First-principles data

DFT-r2SCAN predicts that GaAlAs₂ in the P-4m2 structure with 6.25% substitution of Ga by Cd (6.8×10²⁰ cm⁻³) (ordered alloy supercell, periodic charge-neutral doping, pristine r2SCAN lattice constants) (remark: the same calculation in HSE06 missed its lab check) has a spin-orbit correction to the optical mass of the rigid-band host at equal hole concentration of 23 %.
DFT-r2SCAN predicts that InSb (F-43m) with Ca replacing 3.12% of the In atoms (4.5×10²⁰ cm⁻³) (periodic dopants (q = 0), undoped r2SCAN+rVV10 cell) (remark: the same calculation in HSE06 missed its lab check) has a spin-orbit correction to the optical mass of the rigid-band host at equal hole concentration of 25 %.
DFT-r2SCAN predicts that AlP (F-43m) with Te on 1.56% of the P sites (3.8×10²⁰ cm⁻³) (periodic array of neutral dopants, at the undoped r2SCAN lattice) (remark: the same calculation in HSE06 missed its lab check) has a spin-orbit correction to the optical effective mass m*_opt in a rigid-band model of the pristine host at equal electron density of 0.0 %.
DFT-r2SCAN predicts that BP (F-43m) at 3.12% Si occupancy of the B site (1.3×10²¹ Si atoms per cm³) (neutral dopants arranged periodically, cell fixed to the undoped r2SCAN cell) (remark: the same calculation in HSE06 missed its lab check) has a spin-orbit correction to the optical effective mass m*_opt in a rigid-band model of the pristine host at equal electron density of 0.0 %.
DFT-r2SCAN gives ZnTe (F-43m) with I on 3.12% of the Te sites (5.6×10²⁰ cm⁻³) (periodic array of neutral dopants, at the undoped r2SCAN+rVV10 lattice) (remark: the same calculation in HSE06 missed its lab check) a spin-orbit correction to the optical effective mass m*_opt in a rigid-band model of the pristine host at equal electron density of 1 %.
DFT-r2SCAN gives wurtzite CdS (P63mc) with Br on 2.78% of the S sites (5.5×10²⁰ cm⁻³) (periodic array of neutral dopants, at the undoped r2SCAN+rVV10 lattice) (remark: the same calculation in HSE06 missed its lab check) a spin-orbit correction to the optical effective mass m*_opt in a rigid-band model of the pristine host at equal electron density of 0.0 %.
DFT-r2SCAN predicts that InSb (F-43m) with Si replacing 3.12% of the Sb atoms (4.5×10²⁰ cm⁻³) (periodic dopants (q = 0), undoped r2SCAN+rVV10 cell) (remark: the same calculation in HSE06 missed its lab check) has a spin-orbit correction to the optical mass of the rigid-band host at equal hole concentration of 25 %.
DFT-r2SCAN gives GaP (F-43m) with Sn replacing 1.56% of the Ga atoms (3.9×10²⁰ cm⁻³) (neutral dopants arranged periodically, cell fixed to the undoped r2SCAN cell) (remark: the same calculation in HSE06 missed its lab check) a spin-orbit correction to the optical effective mass m*_opt in a rigid-band model of the pristine host at equal electron density of 0.0 %.
DFT-r2SCAN predicts that Zn₂SnO₄ (P₄₁₂₂) with Ga at 3.1×10²¹ cm⁻³ on 12.5% of Zn sites (neutral dopants in a periodic supercell, site with 6 O neighbours, lattice fixed at the undoped host's r2SCAN values, site symmetry 2) (remark: the same calculation in HSE06 missed its lab check; another form is close in energy, and other methods may prefer it) has a spin-orbit correction to the optical effective mass m*_opt in a rigid-band model of the pristine host at equal electron density of 0.0 %.
DFT-r2SCAN predicts that BP (F-43m) with C on 6.25% of the B sites (2.7×10²¹ cm⁻³) (periodic array of neutral dopants, at the undoped r2SCAN lattice) (remark: the same calculation in HSE06 missed its lab check) has a spin-orbit correction to the optical effective mass m*_opt in a rigid-band model of the pristine host at equal electron density of 0.0 %.
DFT-r2SCAN gives 3C-SiC (F-43m) at a substitutional Be doping level of 7.6×10²⁰/cm³ (1.56% of Si sites) (neutral dopants in a periodic supercell, lattice constants fixed at the undoped r2SCAN values, 3m site symmetry) (remark: the same calculation in HSE06 missed its lab check; another form is close in energy, and other methods may prefer it) a spin-orbit correction to the optical mass of the rigid-band host at equal hole concentration of 1 %.
DFT-r2SCAN gives GaP (F-43m) at 6.25% Ge occupancy of the P site (1.5×10²¹ Ge atoms per cm³) (neutral dopants arranged periodically, cell fixed to the undoped r2SCAN cell) (remark: the same calculation in HSE06 missed its lab check) a spin-orbit correction to the optical mass of the rigid-band host at equal hole concentration of 3 %.